Task: estimate the PBE result for carborundum (P63/mmc) (remark: doubtful: it includes the strain energy of another functional's geometry).
Answer: total-energy difference E − E_P3m1 792.4 meV atom⁻¹

Task: estimate the PET-OMat-S (machine-learned potential) result for zinc-blende Sn0.5Ge0.5.
Answer: total-energy difference E − E_P3m1 -46.05 meV atom⁻¹

Q: What does r2SCAN give for ordered ZnS0.5Se0.5 (P-4m2)?
A: The total-energy difference E − E_P3m1 is -6.03 meV atom⁻¹.

Q: What does rigid-ion Morse (force field) give for ordered Mg0.75Zn0.25O (Pm-3m)?
A: The total-energy difference E − E_P3m1 is -127.1 meV atom⁻¹.

Task: estimate the PBE result for ordered Hg0.5Mg0.5Se (R3m) (remark: doubtful: it includes the strain energy of another functional's geometry).
Answer: total-energy difference E − E_P3m1 8.18 meV atom⁻¹

Task: estimate the PBE result for zinc-blende ZnS (F-43m) (remark: doubtful: it includes the strain energy of another functional's geometry).
Answer: total-energy difference E − E_P3m1 -0.82 meV atom⁻¹

Task: estimate the PBE result for ordered Si0.5Ge0.5 (P63/mmc) (remark: doubtful: it includes the strain energy of another functional's geometry).
Answer: total-energy difference E − E_P3m1 325.2 meV atom⁻¹

Q: What does PBE+D3 give for ordered Cd0.5Hg0.5Se (P-4m2)?
A: The total-energy difference E − E_P3m1 is -3.09 meV atom⁻¹.

Q: What does PET-MAD-S 1.6 (machine-learned potential) give for SnSi2 (P6/mmm) (remark: doubtful: it relaxed to a cell whose proportions differ from the given one's by over 8%)?
A: The total-energy difference E − E_P3m1 is 451.8 meV atom⁻¹.